Q: What does HSE06 give for N on O's site near the interface of SiO2 on the polar faces of GaN (2.0 Å into the amorphous SiO2 from interface 2, the N face, (000-1), of GaN against SiO2, at a site bonded to 1 Ga + 1 Si) (remark: one site in one model; this method missed its lab check; includes rebonding)?
A: The vertical level above valence band of GaN (charge 0 to +1) is -0.13 eV, the relaxation energy after the vertical transition (charge 0 to +1) is 1.65 eV and the mass-weighted displacement ΔQ between the charge states (+1/0) is 6.1 amu^½ Å.

Task: estimate the HSE06 result for an H interstitial near the Si3N4/GaN(1-100) interface (in GaN, 0.0 Å from interface 2, +1 charge state attached to 1 N, -1 charge state attached to 1 Si) (remark: one site in one model; a metastable level; the defect moves or rebonds away from this site; the H stays a proton, with its electrons on the stack's own atoms; its depth differs with its charge; this method missed its lab check; includes rebonding).
Answer: vertical level above valence band of GaN (charge -1 to 0) 0.97 eV, relaxation energy after the vertical transition (charge -1 to 0) 1.89 eV and mass-weighted displacement ΔQ between the charge states (0/-1) 8.9 amu^½ Å

Task: estimate the HSE06 result for a Ga vacancy near the interface of Al2SiO5 on GaN(0001) (1.5 Å into the GaN from interface 2, the N face, (000-1), of GaN against Al2SiO5, at a site bonded to 4 N) (remark: one site in one model; this method missed its lab check).
Answer: vertical level above valence band of GaN (charge -1 to -2) 3.08 eV, relaxation energy after the vertical transition (charge -1 to -2) 1.04 eV, vertical level above valence band of GaN (charge -2 to -1) 1.30 eV, relaxation energy after the vertical transition (charge -2 to -1) 0.74 eV and mass-weighted displacement ΔQ between the charge states (-1/-2) 2.5 amu^½ Å